Computed values

With HSE, we obtain for ZrIrSi (space group P21/m) (remark: doubtful: it includes the strain energy of another functional's geometry) a relative total energy (P-62m phase taken as zero) of 15.07 meV per atom. With RPA@r²SCAN, we obtain for orthorhombic Cu5Hg (space group Amm2) a relative total energy (P-62m phase taken as zero) of 19.51 meV per atom. With WC, we obtain for ZrRhGa (space group P-6m2) (remark: doubtful: it includes the strain energy of another functional's geometry) a relative total energy (P-62m phase taken as zero) of 96.54 meV per atom. With LDA, we obtain for monoclinic InNiY (space group C2/m) (remark: doubtful: it includes the strain energy of another functional's geometry) a relative total energy (P-62m phase taken as zero) of 32.03 meV per atom. Calculations on cubic Zn5Ag (space group F-43m) with r²SCAN (remark: doubtful) yield a relative total energy (P-62m phase taken as zero) of 67.00 meV per atom. Calculations on ScAuSn (space group P63/mmc) with revTPSS (remark: doubtful: it includes the strain energy of another functional's geometry) yield a relative total energy (P-62m phase taken as zero) of 14.04 meV per atom.